formula	space group	case	method	remark	result
YbPb	P4/mmm	(101)-oriented surface, 13.8 Å thick	HSE	-	density of states within about 0.2 eV of the Fermi level 0.378 states/eV per atom
Ni3Si4	C2/m	(010) surface, 3.6 Å film	HSE	-	density of states within about 0.2 eV of the Fermi level 0.262 states/eV per atom
TaFeGe	Pnma	(010)-oriented surface, 3.8 Å thick	TM	-	density of states within about 0.2 eV of the Fermi level 0.759 states/eV per atom; spin polarisation near the Fermi level 8.39 %; largest spin moment on one atom 1.621 μB
Zr3MoAl2N2	P3m1	-	LDA	-	density of states within about 0.2 eV of the Fermi level 0.377 states/eV per atom
CoGaGe	-	(110) film, about 10 Å thick (on the ordered crystal's own axes), with Mn for the outermost Co	AM05	-	density of states within about 0.2 eV of the Fermi level 0.631 states/eV per atom; spin polarisation near the Fermi level 0.05 %; largest spin moment on one atom 3.263 μB
Sc2AsSe	-	thin film exposing the (11-20) face, approx. thickness: 10 Å, orientation: {110} (parent cubic basis), substitution: Bi for outermost Sc	r²SCAN	-	density of states within about 0.2 eV of the Fermi level 0.263 states/eV per atom
V4Cr	R-3m	-	r²SCAN	-	density of states within about 0.2 eV of the Fermi level 1.312 states/eV per atom
ScV2Ga4	I4/mmm	(101) surface, 16.0 Å film	HSE	-	density of states within about 0.2 eV of the Fermi level 0.436 states/eV per atom
ZrGe	Cmcm	(010)-oriented surface, 20.1 Å thick	r2SCAN+SOC	-	density of states within about 0.2 eV of the Fermi level 0.498 states/eV per atom
Fe3Ir8	C2/m	(100)-oriented surface, 12.2 Å thick	HSE	-	density of states within about 0.2 eV of the Fermi level 0.550 states/eV per atom; spin polarisation near the Fermi level 4.17 %; largest spin moment on one atom 3.604 μB
Heusler MgNi2In	Fm-3m	(110) surface, 6.5 Å film	r²SCAN	-	density of states within about 0.2 eV of the Fermi level 0.629 states/eV per atom
PtAuCuIn	I-4m2	(100)-oriented surface, 8.0 Å thick	r²SCAN	-	density of states within about 0.2 eV of the Fermi level 0.346 states/eV per atom
RuIrCu	-	(101) film, about 10 Å thick	GGA-PBEsol	-	density of states within about 0.2 eV of the Fermi level 0.992 states/eV per atom
Ga5Ge	Cmmm	(010)-oriented surface, 11.9 Å thick	GGA-PBEsol	doubtful	density of states within about 0.2 eV of the Fermi level 0.409 states/eV per atom
La3Au2Ag3	P-62m	(10-10)-oriented surface, 19.3 Å thick	optPBE-vdW	doubtful	density of states within about 0.2 eV of the Fermi level 0.826 states/eV per atom
Ta3W4Cr	P4/mmm	(110)-oriented surface, 8.9 Å thick	GGA-PBEsol	doubtful	density of states within about 0.2 eV of the Fermi level 0.741 states/eV per atom
MoPt5Cu4	P4/mmm	(110) surface, 5.8 Å film	vdW-DF2	-	density of states within about 0.2 eV of the Fermi level 0.832 states/eV per atom
TaAsTe	Immm	-	MS0	-	density of states within about 0.2 eV of the Fermi level 0.506 states/eV per atom
WRu3Si2	P4/mmm	-	MS1	-	density of states within about 0.2 eV of the Fermi level 0.335 states/eV per atom
LiMoOsAl	F-43m	-	GGA-PBEsol	-	density of states within about 0.2 eV of the Fermi level 0.132 states/eV per atom; shear modulus (Hill average) 100.5 GPa; Young's modulus (Hill average) 258.4 GPa; elastic constant C11 283.8 GPa; elastic constant C12 159.9 GPa; elastic constant C44 138.9 GPa
TiNi2Cu	Pmmn	-	r2SCAN+rVV10	-	density of states within about 0.2 eV of the Fermi level 0.511 states/eV per atom
Mg5Hf3	P4/mmm	-	r²SCAN	-	density of states within about 0.2 eV of the Fermi level 0.624 states/eV per atom
MoRu	C2	(100)-oriented surface, 10.5 Å thick	vdW-DF-cx	-	density of states within about 0.2 eV of the Fermi level 1.056 states/eV per atom
MnCoSn4	-	thin film exposing the (100) face, ~10 Å thick, outermost Sn replaced by Al	GGA-PBEsol	-	density of states within about 0.2 eV of the Fermi level 0.664 states/eV per atom; spin polarisation near the Fermi level -30.62 %; largest spin moment on one atom 2.860 μB
AuInSb	F-43m	(110)-oriented surface, 7.1 Å thick	WC	doubtful	density of states within about 0.2 eV of the Fermi level 0.444 states/eV per atom
MgSc2B6	-	thin film exposing the (10-10) face, film thickness ca. 14 Å, Miller–Bravais indices {11-20} in the hexagonal parent, Y substitution at the outermost Sc positions	HSE	-	density of states within about 0.2 eV of the Fermi level 0.172 states/eV per atom
Ta2W3Si10	C2/m	(100) surface, 12.5 Å film	HSE	-	density of states within about 0.2 eV of the Fermi level 0.275 states/eV per atom
HfTiSi	-	thin film exposing the (101) face, thickness ≈ 10 Å, indices referred to the ordered cell, Zr substituted for the outermost Ti	GGA-PBEsol	-	density of states within about 0.2 eV of the Fermi level 1.079 states/eV per atom
Gd2CoAl4Ge2	I4/mmm	(101)-oriented surface, 8.0 Å thick	r²SCAN	-	density of states within about 0.2 eV of the Fermi level 0.317 states/eV per atom; spin polarisation near the Fermi level 13.53 %; largest spin moment on one atom 7.308 μB
Ba3Al2GeSi	-	thin film exposing the (100) face, slab thickness of about 11 Å, surface indexed in the ordered cell	BEEF-vdW	-	density of states within about 0.2 eV of the Fermi level 0.952 states/eV per atom
ZnAl3	-	thin film exposing the (110) face, approx. thickness: 8 Å, orientation: {100} (parent cubic basis), substitution: Cd for outermost Al	GGA-PBEsol	doubtful	density of states within about 0.2 eV of the Fermi level 0.362 states/eV per atom
Mg2Lu Laves phase	-	(10-10)-oriented surface, 5.1 Å thick	r²SCAN	-	density of states within about 0.2 eV of the Fermi level 1.090 states/eV per atom